Simulation summary

## a-SiO₂ slab with 4.1 surface OH per nm², (ethylcyclopentadienyl)(pyrrolyl)ruthenium adsorbed on a full inhibitor layer of acetic acid (bound by AcOH + OH* → C2H3O2* + H2O; 3.4 per nm²), less one molecule per cell,, 1.45 nm² supercell
ωB97M-V//r²SCAN+rVV10 results
remark: not checked against measurements; one patch of a glass that a learned potential made; the slab has a lower form
adsorption energy of the intact molecule, negative when bound: -1.05 eV

## monoclinic zirconia, Li on the Zr site, overall spin moment 1 μB when the defect charge is 0, 0 μB when it is -1
HISS results
remark: the host also self-traps holes; such values missed their lab check
vertical optical emission energy, defect to valence band, charge -1 before capture: 0.39 eV
vertical hole photoionization energy of the defect in charge state 0: 3.82 eV

## IGZO in P2/m, no. 10, O self-interstitial, cation-ordered structure, total magnetic moment 0 μB for q = +2 and 1 μB for q = +1
DD-r²SCAN results
remark: from an extrapolated curve; such values missed their lab check
reorganization energy in charge state +2, from the optimized geometry of charge state +1: 2.43 eV
reorganization energy in charge state +1, from the optimized geometry of charge state +2: 4.64 eV

## SiIOC(CH3)(CHC(CH3)(O)) adsorbed on Ru/Si-terminated CsCl-type RuSi(110)
rev-vdW-DF2 results
remark: this method missed its lab check
ΔEf (references: CH₄(g), H₂O(g), SiH₄(g), HI(g), H₂(g)): 2.45 eV

## short-circuited NiSi₂(001)/HfO₂(001)/NiSi₂(001) capacitor with a ferroelectric Pca2_1 film and Ni-terminated electrodes, 8 cation layers thick, fluorite-type NiSi₂ strained to match the film, abrupt interfaces, single domain, polarization relative to cubic fluorite
LDA on r²SCAN+rVV10 geometries results
remark: not checked against measurements; the electrode is strained by up to 6.7%
out-of-plane electric field E_film (negative if opposed to the polarization P): 0.7 MV/cm

## polar o-Hf₀.₅Zr₀.₅O₂ co-doped on the cation sublattice with Y (12.5%) and Ta (12.5%), zero external stress, single Hf₁₂Zr₁₂Y₄Ta₄O₆₄ SQS cell, concerted ferroelectric switching by O migration across the cation layers via Pbcm
r²SCAN+rVV10 results
average anion displacement during polarization switching, measured against the cations: 0.703 Å
path-averaged Z* per anion: -2.03 e

## nickel monoaluminide in Pm3̄m, no. 221, Na diffusion by exchange with a vacancy, Al-site species + V_Al pair, chemical-potential range cut off by elemental precipitation or spontaneous vacancies, stability against other compounds not imposed
optB86b-vdW on r²SCAN geometries results
remark: the same calculation in r2SCAN missed its lab check; an upper bound; diffusion in real samples may be far faster
diffusion activation energy at the equilibrium vacancy concentration under Ni-rich conditions: 2.55 eV
diffusion activation energy at the equilibrium vacancy concentration under Al-rich conditions: 3.61 eV

## Pt(111)/wz-Al₀.₆₇Sc₀.₃₃N(0001)/Pt(111) heterostructure under short-circuit conditions, 8 cation planes thick, ordered alloy with zigzag chains of the rarer cation, at +2% biaxial strain, fcc Pt strained to fit the film, abrupt single-domain model
r²SCAN+rVV10 results
remark: not checked against measurements
polarisation perpendicular to the film for its central atomic structure at E = 0, relative to the h-BN-like layered phase: 91.9 μC cm⁻²
electric displacement field at the center of the film: 92.2 μC cm⁻²
out-of-plane strain at the film center relative to bulk with the same in-plane lattice parameters: 0.0 %
mean out-of-plane polar shift between the cation and anion sublattices in the bulk: 0.43 Å